[PET-OMAD-S (machine-learned potential)] AlGaSb2 [C2/m], ε_biax = -2% in the (001) plane: strain-induced change in total energy = 4.188 meV/atom, mean in-plane stress (negative in compression) = -1.494 GPa
[PBE+D3(BJ)] Bi3SbTe6 [Pm], +4.5% biaxial strain in the (001) plane: strain-induced change in total energy = 24.07 meV/atom, mean in-plane stress (negative in compression) = 2.467 GPa